Formula  Space group  Method  Average volume per atom [Å³/atom]
Cu2HgSnS2Se2  Fmm2  MACE-MPA-0 (machine-learned potential)  23.7
MgZn4Se3Te2  R3m  GGA-PBEsol  25.4